r2SCAN+rVV10 predicts that triclinic C1 Pt3 Te1 in #2 (remark: the magnetic order is undecided) has a largest local moment of 0.22 Bohr magnetons, a saturation magnetization of 0.03 T, a modulus of the electron spin polarization P(E_F) of 5 % and a magnetic energy difference ΔE = E_other − E_FM (lowest-energy other order) of 1 meV per magnetic atom.
DFT (r2SCAN) predicts that orthorhombic potassium lithium chromium hydride K2LiCr3H12 in #53 has a largest local moment of 2.10 Bohr magnetons, a saturation magnetization of 0.00 T and a magnetic energy difference ΔE = E_other − E_FM (lowest-energy other order) of -111.6 meV per magnetic atom.
r2SCAN+U gives monoclinic barium strontium titanium fluoride BaSrTiF6 in #12 a largest local moment of 1.35 Bohr magnetons, a saturation magnetization of 0.00 T and a magnetic energy difference ΔE = E_other − E_FM (lowest-energy other order) of -15 meV per magnetic atom.
r2SCAN+U gives Mn2Au2O5 in C2/m (remark: the magnetic order is undecided) a largest local moment of 2.81 Bohr magnetons, a saturation magnetization of 0.59 T, a modulus of the electron spin polarization P(E_F) of 40 % and a magnetic energy difference ΔE = E_other − E_FM (lowest-energy other order) of 1 meV per magnetic atom.
r2SCAN+U+rVV10 gives orthorhombic cobalt indium fluoride CoInF7 in #62 (remark: the magnetic order is undecided) a largest local moment of 0.83 Bohr magnetons, a saturation magnetization of 0.00 T and a magnetic energy difference ΔE = E_other − E_FM (lowest-energy other order) of 0.0 meV per magnetic atom.
DFT (r2SCAN) gives tetragonal lanthanum titanium gold oxide La2TiAu4O2 in #139 a largest local moment of 0.62 Bohr magnetons and a magnetic energy difference ΔE = E_other − E_FM (lowest-energy other order) of -8 meV per magnetic atom.
DFT (r2SCAN) gives trigonal titanium tantalum carbide TiTaC in #156 (remark: the magnetic order is undecided) a largest local moment of 0.14 Bohr magnetons, a saturation magnetization of 0.15 T and a modulus of the electron spin polarization P(E_F) of 35 %.
DFT (r2SCAN) gives rhombohedral platinum chromium telluride Pt2CrTe2 in #160 a largest local moment of 3.03 Bohr magnetons, a saturation magnetization of 0.00 T, a modulus of the electron spin polarization P(E_F) of 0.00 % and a magnetic energy difference ΔE = E_other − E_FM (lowest-energy other order) of -140 meV per magnetic atom.
r2SCAN+rVV10 predicts that tetragonal titanium gold zinc antimonide Ti2AuZnSb3 in #127 has a largest local moment of 1.06 Bohr magnetons, a saturation magnetization of 0.00 T, a modulus of the electron spin polarization P(E_F) of 0.00 % and a magnetic energy difference ΔE = E_other − E_FM (lowest-energy other order) of -46 meV per magnetic atom.
r2SCAN+U predicts that NiGaF5 in Pnna (remark: the magnetic order is undecided) has a largest local moment of 1.75 Bohr magnetons, a saturation magnetization of 0.30 T and a magnetic energy difference ΔE = E_other − E_FM (lowest-energy other order) of -1 meV per magnetic atom.
DFT (r2SCAN) predicts that tetragonal zirconium technetium oxide ZrTcO4 in #119 has a largest local moment of 1.65 Bohr magnetons, a saturation magnetization of 0.00 T and a magnetic energy difference ΔE = E_other − E_FM (lowest-energy other order) of -59 meV per magnetic atom.
r2SCAN+U predicts that monoclinic strontium yttrium manganese oxide Sr2YMnO5 in #11 has a largest local moment of 3.22 Bohr magnetons, a saturation magnetization of 0.00 T and a magnetic energy difference ΔE = E_other − E_FM (lowest-energy other order) of -48 meV per magnetic atom.